Formula & Space group & System & Theory & Result \\
\hline
La$_{5}$Ge$_{3}$ & P6$_{3}$/mcm & - & r²SCAN & degree of current spin polarization (negative when minority-spin dominated) 6 %; minimum directional plasma frequency 1.64 eV; intraband plasma frequency maximised over crystal directions 1.87 eV; bulk resistivity times mean free path, ρ$_{0λ}$ 41.7 10⁻¹⁶ Ω m²; resistivity–mean free path product along the most favorable axis 34.1 10⁻¹⁶ Ω m²; worst-axis ρλ product 47.0 10⁻¹⁶ Ω m² \\
TaMg$_{5}$O$_{3}$N$_{3}$ & C2/m & - & r2SCAN+rVV10 & magnetic moment per atom 0.0 Bohr magnetons per atom \\
GaSrSiH & P$\bar{3}$m1 & - & r2SCAN+D3 & magnetic moment per atom 0.0 Bohr magnetons per atom \\
BiAc$_{2}$Po & P4/mmm & - & PBEsol & logarithmic average phonon frequency ω$_{log}$ 7.9 meV; product λ⟨ω²⟩ of EPC constant and mean square phonon frequency 22 meV² \\
RuRe$_{2}$V$_{2}$Si & Cmmm & - & r²SCAN & magnetic moment per atom 0.0 Bohr magnetons per atom \\
PtLa$_{2}$H$_{4}$ & I4/mmm & - & r²SCAN & E$_{f}$ -0.8 eV atom⁻¹ \\
Bi$_{2}$PbPo$_{2}$Te$_{2}$ & R$\bar{3}$m & - & r2SCAN+rVV10 & magnetic moment per atom 0.0 Bohr magnetons per atom \\
SnHgSr & P6$_{3}$mc & - & r²SCAN & volume per atom 29 A^3/atom \\
Co$_{2}$RbAs$_{2}$ & I4/mmm & - & phonons alone in PBEsol, at 300 K & electronic mean free path ℓ at room temperature 10.9 nm \\
InNaBr$_{3}$ & R$\bar{3}$ & - & the Bethe-Salpeter equation (on r2SCAN's bands) & S$_{1}$ exciton binding energy (BSE) 0.842 eV; energy of the first bright exciton relative to the lowest singlet exciton 0.000 meV; total oscillator strength per unit volume of the lowest-energy bright exciton 1.13 per nm³; lowest bright exciton oscillator strength for optimally polarised light 3.4 per nm³; exciton singlet–triplet splitting 755.0 meV \\
chalcostibite copper antimony disulfide & - & - & r2SCAN+rVV10, averaged at 300 K & avg. m$_{h}$* 2.33 m_e \\
Ba5Tl2In3Sn & P-6m2 & - & r²SCAN & volume per atom 36 A^3/atom \\
Hg$_{5}$Ti$_{3}$Zr & I4mm & - & PBEsol & E$_{f}$ -0.2 eV atom⁻¹ \\
CuBa$_{2}$PO & P6$_{3}$/mmc & temperature: 300 & Boltzmann equation in PET-MAD, on a structure that the potential relaxed and DFT didn't & wave-like tunneling fraction of κ$_{L}$ at room temperature from the Boltzmann transport equation with a machine learning potential 8 %; fractional four-phonon scattering rate Γ$_{4}$/Γ$_{tot}$ of heat-carrying phonons at room temperature from the Boltzmann transport equation (BTE) using an ML interatomic potential 12 %; MFP below which phonons contribute 50% of κ$_{lat}$ at room temperature (ML potential, BTE) 16.3 nm \\
Ta2Se3S3 & Pm & - & vdW-DF3-opt2 & E$_{f}$ -0.8 eV atom⁻¹ \\
RhGaO$_{3}$ & R3m & temperature: 300 & r²SCAN & phonon thermal conductivity κ$_{ph}$ in the direction where it is highest, from the Boltzmann equation with r2SCAN at room temperature 78.30 W m-1 K-1; lattice contribution to the thermal conductivity at room temperature (directional average, single isotope per element, r2SCAN + BTE) 66.13 W m-1 K-1; four-phonon contribution to the total scattering rate of heat-carrying phonons at room temperature (BTE, r2SCAN) 5 %; Λ at κ$_{cum}$/κ$_{L}$ = 0.5 (r2SCAN phonon BTE, 300 K) 140.7 nm \\
zirconium nitride iodide & R$\bar{3}$m & - & r2SCAN+D4 & calculated lowest direct bandgap 2.17 eV \\
CsLiBe2Cl6 & P1 & - & HSE06 & calculated band-gap energy 7.6 eV \\
IrCaAs & P2$_{1}$3 & - & r²SCAN & ρ(300 K) 44 μΩ·cm \\
fluorite-type NbH2 & Fm-3m & - & r2SCAN, fully quasi-harmonic & direction-averaged CLTE at room temperature (full QHA with r2SCAN) 5.8 ×10⁻⁶ K⁻¹ \\
YHI & R$\bar{3}$m & - & r2SCAN+rVV10 & theoretical density 5.15 g/cm^3; energy relative to competing phases -40 meV atom⁻¹; cohesive energy 3.90 eV atom⁻¹; density of states at the Fermi energy 0.11 per eV per atom \\
TiIrGa & F-43m & - & r²SCAN & E$_{f}$ -0.6 eV atom⁻¹ \\
Pb4SBr6 & Imm2 & - & r2SCAN+rVV10 & magnetic moment per atom 0.0 Bohr magnetons per atom \\
Bi$_{3}$Th & Pm$\bar{3}$m & - & r2SCAN+rVV10 & theoretical density 11.94 g/cm^3; energy relative to competing phases 117 meV atom⁻¹; cohesive energy 3.90 eV atom⁻¹; density of states at the Fermi energy 0.43 per eV per atom \\